Formula  Space group  Functional  Electron effective mass [m_e]
Cs2K3IrO6  C2/m  DFT (r2SCAN)  16.00
CaGeO3  P-1, no. 2  DFT (r2SCAN)  0.46
RbLiZnH4  P21/m  DFT (r2SCAN)  0.91
Br6CaScTl  P-31c, no. 163  r²SCAN+rVV10  2.90
Pb2Se6Tl3U  C2/m, no. 12  r²SCAN+rVV10  5.60
Sc2Se3  C2/c, no. 15  DFT (r2SCAN)  0.43
MgO6Os2  P42/mnm, no. 136  DFT (r2SCAN)  1.40
BiCsO4Si  P21/m, no. 11  DFT (r2SCAN)  1.00